Computed values

| formula | method | remark | adsorption energy referenced to the isolated gas-phase atom (negative if bound) [eV] |
|---|---|---|---|
| a single Mo adatom on one layer of pseudomorphic Ag on Ru(0001) | RPBE | the same calculation in r2SCAN+rVV10 missed its lab check on metal adatoms; the added element's arrangement is assumed | -1.531 |